{"compound": "PtPd3Ni2Si3", "space_group": "Amm2, No. 38", "system": "+2% uniaxial strain along [001]", "method": "DFT (PBEsol)", "density of states within about 0.2 eV of the Fermi energy [states/eV per atom]": 0.210, "strain energy per atom [meV/atom]": 2.493, "uniaxial stress (+ tensile, − compressive) [GPa]": 3.062}
{"compound": "GeSb2Se2Te2", "space_group": "R-3m, No. 166", "method": "DFT (PBE)", "density of states within about 0.2 eV of the Fermi energy [states/eV per atom]": 0.418}
{"compound": "Pt4Co2Ge3", "space_group": "Amm2, No. 38", "system": "+1% biaxial strain in the (001) plane", "method": "DFT (PBE)", "density of states within about 0.2 eV of the Fermi energy [states/eV per atom]": 0.653, "electron spin polarization in an energy window around E_F [%]": -43.28, "maximum local spin moment [μ_B]": 0.820, "strain energy per atom [meV/atom]": 1.204, "average in-plane stress (σ_xx + σ_yy)/2 (tensile > 0) [GPa]": 1.383}
{"compound": "WMoCuAl5", "space_group": "P4/mmm", "system": "-3% biaxial strain in the (110) plane", "method": "DFT (PBE)", "remark": "doubtful", "density of states within about 0.2 eV of the Fermi energy [states/eV per atom]": 0.123}
{"compound": "Hf2ZrSe4Te2", "space_group": "C2/m, No. 12", "system": "+4.5% biaxial strain in the (100) plane", "method": "PBE+D3(BJ)", "remark": "doubtful", "density of states within about 0.2 eV of the Fermi energy [states/eV per atom]": 0.096}
{"compound": "Mg2Sn", "space_group": "Fm-3m, No. 225", "system": "on the lattice of Mg2Pb", "method": "PW91", "density of states within about 0.2 eV of the Fermi energy [states/eV per atom]": 0.092}
{"compound": "Hg4As", "space_group": "R-3m, No. 166", "method": "DFT (PBE)", "density of states within about 0.2 eV of the Fermi energy [states/eV per atom]": 0.503}
{"compound": "Ba2Sn3", "space_group": "Immm, No. 71", "system": "+1.6% biaxial strain in the (010) plane", "method": "r2SCAN meta-GGA", "density of states within about 0.2 eV of the Fermi energy [states/eV per atom]": 0.502}
{"compound": "PtSe", "system": "nanosheet, on the lattice of PtTe", "method": "LDA+SOC", "density of states within about 0.2 eV of the Fermi energy [states/eV per atom]": 0.723}
{"compound": "rutile-type MoO2", "system": "on the lattice of PtO2", "method": "r2SCAN meta-GGA", "remark": "doubtful", "density of states within about 0.2 eV of the Fermi energy [states/eV per atom]": 0.175}
{"compound": "SrAl2", "space_group": "Fd-3m", "system": "on the lattice of CaAl2", "method": "r2SCAN meta-GGA", "density of states within about 0.2 eV of the Fermi energy [states/eV per atom]": 0.414}
{"compound": "FeCoPtNi", "space_group": "Pmmm", "method": "MS2", "density of states within about 0.2 eV of the Fermi energy [states/eV per atom]": 0.363, "average v_F [10⁵ m/s]": 5.688, "electron spin polarization in an energy window around E_F [%]": -6.40, "maximum local spin moment [μ_B]": 3.029}